(001) monoclinic KSbS₂ surface in C2/c, 5.9 Å thick by r2SCAN+rVV10 (remark: doubtful: it includes the strain energy of another functional's geometry) → surface energy 0.22 J/m2